K₂TiRuO₆ [Fm3̄m, #225], neutral oxygen monovacancy (V_O), 40-atom cell, μi = μi(pure element)
functional: DFT-r2SCAN
energy of formation: 2.18 eV

NaAgV₂O₄F₄ [P2/c, #13], zinc substitutional on silver (Zn_Ag), site fraction 1/4
functional: r2SCAN+rVV10
net spin magnetisation per cell: 1 μB
maximum site-projected spin moment: 0.369 μB

Ca2RhZn3 [R-3m], neutral Rh-on-Ca antisite, 24-atom cell
functional: LAK
electronic DOS in a window of about ±0.4 eV centered on the Fermi energy: 0.473 states/eV per atom

glaserite-type Cs₃NaMo₂O₈, neutral oxygen monovacancy (V_O) (2-fold site), 28 atoms per supercell
functional: DFT-HSE06
calculated largest eigenvalue gap in the neighborhood of the Fermi level: 3.044 eV
calculated E_LUMO − E_HOMO: 2.752 eV

Rh₄CoAl₅ [P4/mmm, #123], (101) surface plane, 11.6 Å thick
functional: DFT (LDA)
work function: 3.88 eV

LuPtP [P6̄m2, #187], (112̄0) surface plane, 6.1 Å thick
functional: DFT-r2SCAN
mean nearest-neighbour (NN) spacing: 2.527 angstrom
film thickness (nucleus to nucleus): 4.528 angstrom
shortest interatomic contact: 2.356 angstrom

NiAg₄Al₅ [Pm, #6], silicon substitutional on aluminum (Si_Al) (site 1 of 5), site fraction 1/20
functional: r2SCAN+rVV10
electronic DOS in a window of about ±0.4 eV centered on the Fermi energy: 0.267 states/eV per atom

HgZn₃STe₃ [Amm2, #38], (010) surface plane, 8.5 Å thick
functional: DFT-r2SCAN
electron affinity: 4.81 eV

ZrTi₅C₆ [P3̄m1, #164], neutral titanium monovacancy (V_Ti) (site 2 of 3), 48-atom cell, μi = μi(pure element)
functional: DFT-HSE06
remark: doubtful: it includes the strain energy of another functional's geometry
energy of formation: 10.62 eV

Hf6NO [R-3]
functional: DFT-PBEsol
remark: without LO-TO splitting
highest optical phonon frequency at Γ: 542 cm⁻¹

V₂CoPd [P4/mmm, #123], (110) surface plane, 5.5 Å thick
functional: DFT-r2SCAN
calculated Eg: 0.00 eV

γ′-TaCo₃, copper substitutional on cobalt (Cu_Co), site fraction 1/24
functional: DFT (LDA)
remark: doubtful: it includes the strain energy of another functional's geometry
substitutional energy: 0.62 eV

Au₃Al₂ [Pnma, #62], indium substitutional on gold (In_Au) (next to 6 Al and 4 Au), site fraction 1/24
functional: r2SCAN+SOC
remark: doubtful: it includes the strain energy of another functional's geometry
substitutional energy: 1.42 eV

La₂Pd₆B [P3̄m1, #164], (0001) surface plane, 10.6 Å thick
functional: DFT-PBEsol
surface energy per unit area: 0.94 J/m2

Ba2MgZn3Si4 [P-4m2], Ga substituting for Zn (4-fold site), 1 in 12
functional: DFT-r2SCAN
electronic DOS in a window of about ±0.4 eV centered on the Fermi energy: 0.215 states/eV per atom

Al₅P₃AsSb [R3m, #160], (112̄0) surface plane, 6.0 Å thick
functional: DFT-HSE06
surface energy per unit area: 0.84 J/m2

Mn₂Ga₂Sn [P3̄m1, #164], (101̄0) surface plane, 7.5 Å thick
functional: DFT-PBEsol
surface energy per unit area: 1.44 J/m2

TaWCr₂ [Fm3̄m, #225], iron substitutional on chromium (Fe_Cr), site fraction 1/16
functional: DFT-r2SCAN
substitutional energy: 0.18 eV

Ti₃Cu₂Pb₃ [P6̄2m, #189]
functional: optB86b-vdW
calculated Eg: 0.00 eV

Y₃Co₂Ni [P4/mmm, #123]
functional: DFT-PBEsol
frequency of the lowest Γ-point optical mode (negative values denote imaginary frequencies): 70.17 cm⁻¹

LiCu₂SbSe₄ [I4̄2m, #121], lead substitutional on antimony (Pb_Sb), site fraction 1/4
functional: DFT-r2SCAN
substitutional energy: -0.11 eV

Ba₇F₁₂Cl₂ [P6̄, #174], selenium substitutional on chlorine (Se_Cl) (18-fold site), site fraction 1/4
functional: DFT-HSE06
calculated largest eigenvalue gap in the neighborhood of the Fermi level: 4.199 eV
calculated E_LUMO − E_HOMO: 1.646 eV
net spin magnetisation per cell: 1 μB
maximum site-projected spin moment: 0.518 μB

Fe₂Ir₃Zn [P4/mmm, #123], (110) surface plane, 7.6 Å thick
functional: MVS
electronic DOS in a window of about ±0.2 eV centered on the Fermi energy: 0.713 states/eV per atom
near-EF spin polarization: -54.35 %
maximum site-projected spin moment: 3.286 μB

Ga4AlAsSb4 [R3m], Cd substituting for Al, 1 in 4
functional: DFT-HSE06
electronic DOS in a window of about ±0.4 eV centered on the Fermi energy: 0.118 states/eV per atom